DFT results

Formula; Space group; observed; Functional; Result
monoclinic titanium molybdenum carbide Ti2MoC; C2/m, #12; -; r²SCAN; "mass per unit volume 6.391 g/cm³; ⟨d_NN⟩ 2.224 Å; unit cell dimension a 5.046 Å; unit-cell edge length b 3.113 Å; c-axis lattice parameter 6.965 Å; β angle of the conventional unit cell 104.6 °"
monoclinic ordered SbTeI0.75Cl0.25; Cm, #8; -; r²SCAN+D3(BJ); "mass per unit volume 5.471 g/cm³; ⟨d_NN⟩ 3.000 Å; unit cell dimension a 27.66 Å; unit-cell edge length b 4.247 Å; c-axis lattice parameter 7.333 Å; β angle of the conventional unit cell 95.01 °"
monoclinic scandium aluminum chloride ScAlCl6; C2, #5; -; HSE06+D3; "mass per unit volume 2.354 g/cm³; ⟨d_NN⟩ 2.346 Å; unit cell dimension a 6.197 Å; unit-cell edge length b 10.73 Å; c-axis lattice parameter 6.376 Å; β angle of the conventional unit cell 108.7 °"
Ti6HfAl; P-6m2; -; r²SCAN; "mass per unit volume 5.775 g/cm³; ⟨d_NN⟩ 2.893 Å; unit cell dimension a 5.910 Å; c-axis lattice parameter 4.684 Å; average bond length from Al to its 12 closest atoms 2.920 Å; average bond length from Hf to its 12 closest atoms 2.931 Å"
orthorhombic intermetallic Ca2Ag5AuGa4; Immm, #71; -; r²SCAN; "mass per unit volume 7.795 g/cm³; ⟨d_NN⟩ 2.762 Å; unit cell dimension a 5.333 Å; unit-cell edge length b 9.016 Å; c-axis lattice parameter 9.705 Å; average bond length from Ag to its 8 closest atoms 2.814 Å"
tetragonal NbRb2SeBr4Cl; I4mm, #107; -; r²SCAN; "mass per unit volume 3.961 g/cm³; ⟨d_NN⟩ 2.778 Å; unit cell dimension a 7.458 Å; c-axis lattice parameter 10.52 Å; mean nearest-neighbor distance d_NN(Cl) 2.572 Å; mean nearest-neighbor distance d_NN(Br) 2.588 Å"
trigonal Ga3InN3As; P3m1, #156; -; r²SCAN; "mass per unit volume 6.129 g/cm³; ⟨d_NN⟩ 2.043 Å; unit cell dimension a 3.459 Å; c-axis lattice parameter 11.53 Å; mean distance between the nitrogen site and the 4 closest atoms 2.074 Å"
tetragonal sodium magnesium hydride Na2MgH4; I4/mmm, #139; -; GGA-PBEsol; "mass per unit volume 1.440 g/cm³; ⟨d_NN⟩ 2.015 Å; unit cell dimension a 3.775 Å; c-axis lattice parameter 12.02 Å; mean distance between the sodium site and the 9 closest atoms 2.595 Å"
Cu2Sb; P63/mmc; Cu2Sb (P4/nmm): density 8.339 g/cm³; GGA-PBEsol; "mass per unit volume 8.445 g/cm³; ⟨d_NN⟩ 2.537 Å; unit cell dimension a 3.977 Å; c-axis lattice parameter 7.144 Å; mean distance between the copper site and the 7 closest atoms 2.573 Å"
Pt6Ag2B; Fm-3m; -; r²SCAN; "mass per unit volume 17.23 g/cm³; ⟨d_NN⟩ 2.273 Å; unit cell dimension a 8.137 Å; average distance from the Pt site to the atoms in its nearest-neighbour shell 2.100 Å"
tetragonal ordered MgGe0.5Si0.5N2; I-4, #82; -; HSE06; "mass per unit volume 3.852 g/cm³; ⟨d_NN⟩ 1.848 Å; unit cell dimension a 4.632 Å; c-axis lattice parameter 8.254 Å; mean distance between the magnesium site and the 4 closest atoms 2.087 Å"
rhombohedral sodium silver scandium chloride Na2AgScCl6; R-3, #148; -; r²SCAN; "mass per unit volume 2.796 g/cm³; ⟨d_NN⟩ 2.572 Å; unit cell dimension a 6.887 Å; c-axis lattice parameter 17.85 Å; average bond length from Na to its 6 closest atoms 2.836 Å; average bond length from Ag to its 6 closest atoms 2.754 Å"
InGaY4P6; Cm; -; r²SCAN; "mass per unit volume 3.825 g/cm³; ⟨d_NN⟩ 2.575 Å; unit cell dimension a 14.19 Å; unit-cell edge length b 4.382 Å; c-axis lattice parameter 10.14 Å; β angle of the conventional unit cell 90.56 °"
CuGaGe; P4/nmm; -; r²SCAN; "mass per unit volume 6.970 g/cm³; ⟨d_NN⟩ 2.515 Å; unit cell dimension a 4.094 Å; c-axis lattice parameter 5.855 Å; mean distance between the germanium site and the 4 closest atoms 2.513 Å"
tetragonal SnCs2Cl5I; I4mm, #107; -; r²SCAN; "mass per unit volume 3.641 g/cm³; ⟨d_NN⟩ 2.797 Å; unit cell dimension a 7.774 Å; c-axis lattice parameter 10.40 Å; mean distance between the tin site and the 5 closest atoms 2.464 Å"
rhombohedral cesium sodium mercury antimonide Cs2Na2HgSb2; R-3m, #166; -; HSE06; "mass per unit volume 3.918 g/cm³; ⟨d_NN⟩ 3.178 Å; unit cell dimension a 5.785 Å; c-axis lattice parameter 33.15 Å; average distance from the Sb site to the atoms in its nearest-neighbour shell 2.656 Å"
trigonal thallium calcium rhodium iodide TlCaRhI6; P312, #149; -; HSE06; "mass per unit volume 4.870 g/cm³; ⟨d_NN⟩ 2.833 Å; unit cell dimension a 7.623 Å; c-axis lattice parameter 7.513 Å; mean distance between the calcium site and the 6 closest atoms 3.120 Å"
tetragonal calcium copper indium sulfide Ca2CuInS4; I-42m, #121; -; r²SCAN; "mass per unit volume 3.115 g/cm³; ⟨d_NN⟩ 2.471 Å; unit cell dimension a 5.870 Å; c-axis lattice parameter 11.97 Å; mean distance between the calcium site and the 4 closest atoms 2.690 Å"
orthorhombic intermetallic HfRh2Zn; Pmmm, #47; -; r²SCAN; "mass per unit volume 12.27 g/cm³; ⟨d_NN⟩ 2.690 Å; unit cell dimension a 3.188 Å; unit-cell edge length b 3.195 Å; c-axis lattice parameter 5.972 Å; mean distance between the hafnium site and the 12 closest atoms 2.856 Å"
monoclinic ZnMgHgS2Se; Pm, #6; -; HSE06; "mass per unit volume 5.020 g/cm³; ⟨d_NN⟩ 2.450 Å; unit cell dimension a 7.049 Å; unit-cell edge length b 4.060 Å; c-axis lattice parameter 10.29 Å; β angle of the conventional unit cell 103.2 °"
trigonal ZrHf2Se4Te2; P3m1, #156; -; rVV10; "mass per unit volume 6.792 g/cm³; ⟨d_NN⟩ 2.758 Å; unit cell dimension a 3.864 Å; c-axis lattice parameter 19.28 Å; mean distance between the zirconium site and the 6 closest atoms 2.822 Å"
HfTi2Ir9; P-3m1; -; r²SCAN; "mass per unit volume 18.89 g/cm³; ⟨d_NN⟩ 2.724 Å; unit cell dimension a 5.498 Å; c-axis lattice parameter 6.729 Å; average bond length from Ti to its 12 closest atoms 2.740 Å; average bond length from Hf to its 12 closest atoms 2.765 Å"
tetragonal intermetallic W3V; P4/mmm, #123; -; r²SCAN; "mass per unit volume 16.37 g/cm³; ⟨d_NN⟩ 2.708 Å; unit cell dimension a 4.419 Å; c-axis lattice parameter 3.130 Å; mean distance between the vanadium site and the 8 closest atoms 2.708 Å"
orthorhombic SiSe2; C2221, #20; SiSe2 (Ibam): density 3.65 g/cm³; r²SCAN; "mass per unit volume 3.584 g/cm³; ⟨d_NN⟩ 2.285 Å; unit cell dimension a 5.713 Å; unit-cell edge length b 11.31 Å; c-axis lattice parameter 10.67 Å; mean distance between the selenium site and the 2 closest atoms 2.293 Å"